DFT results

crystal	system	method	remark	shortest bond length Al-C [Å]	longest bond length Al-C [Å]	bond length Al-O (to the surface) [Å]	height above the adsorbate-free surface's top heavy atom [Å]
a-Si₂N₂O with 1.7 NH₂/nm², 3.4 OH/nm² and 3.4 NH/nm²	Al atom (bonded to 3 C, and to O of the surface) of intact adsorbed AlMe3, coverage 0.85 × 10¹⁴ cm⁻²	r2SCAN+rVV10	one small patch, and a learned potential made the glass; the surface is metastable, as it has a lower form	1.97	1.98	1.96	0.7
amorphous HfO₂ surface at a coverage of 6.7 F atoms per nm²	Al atom (bonded to 3 C, and to O of the surface) of intact adsorbed AlEt3, coverage 0.84 × 10¹⁴ cm⁻²	r2SCAN+rVV10	one small patch, and a learned potential made the glass; the surface is metastable, as it has a lower form	1.96	2.05	1.89	-1.2